DFT results

An O atom (bonded to 1 In and 2 Ga; 3.15 Å from the defect) at an O vacancy (charge +2; the missing O was bonded to 1 In, 1 Ga and 1 Zn; nearest metals Ga at 1.7 Å, Zn at 2.4 Å, In at 2.9 Å, Zn at 3.1 Å and In at 3.6 Å) in a-InGaZnO4 cooled at a rate of 270 × 10¹² K/s was studied in HSE06 on r2SCAN geometries (remark: such values missed their lab check; a learned potential made the glass; the structure isn't a minimum in HSE06), where its ¹⁷O quadrupolar coupling constant C_Q equals 5.57 MHz.